Computed values

1. glassy InGaZnO4, In atom (bonded to 6 O at 2.11 to 2.56 Å), defect-free, quenched sample 5: LAK on r2SCAN geometries (remark: such values missed their lab check, which had only other elements; a learned potential made the glass) ¹¹⁵In quadrupolar coupling constant C_Q 140 MHz
2. MoCp(CO)2(NO) adsorbed on Mo(321) precovered with 1.8 (Cp) per nm², 1.67 nm² cell: RPBE//rev-vdW-DF2 (remark: the same calculation in rev-vdW-DF2 missed its lab check on clean surfaces; an adsorbed state may be short-lived; it may split as it lands) change in E_ads with respect to the pristine surface (positive = less strongly bound) 1.11 eV
3. solid Zr(hmds)2Cl2, molecular crystal, space group P212121, 4 formula units per primitive cell, hypothetical packing copied from the Ti analogue: rev-vdW-DF2 (remark: this method missed its lab check on differences between like compounds; the real compound may be bridged, and far less volatile; this functional's sublimation energies depend on the pseudopotentials) electronic sublimation energy (no vibrational corrections) 119.9 kJ/mol, enthalpy of sublimation at 298 K, estimated as the static sublimation energy minus 2RT 114.9 kJ/mol, E_coh (relative to isolated molecules at the in-crystal geometry) 125.9 kJ/mol, ΔE_intra (crystal conformation → relaxed gas-phase conformation) -6.0 kJ/mol
4. a-SiO2 slab with 4.1 surface OH per nm², reaction [C11H19O2]* + Hf(NMe2)4 → NMe2* + [C11H19O2]Hf(NMe2)3* (Hf(NMe2)4 = tetrakis(dimethylamido)hafnium) at a full inhibitor layer of 2,2,6,6-tetramethyl-3,5-heptanedione (enol) (bound by Hthd + OH* → C11H19O2* + H2O; 1.4 per nm²), less one molecule per cell,, 1.45 nm² cell: rev-vdW-DF2//r2SCAN+rVV10 (remark: not checked against measurements; one patch of a glass that a learned potential made; the slab has a lower form) energy of the adsorbed products relative to the separated reactants 1.11 eV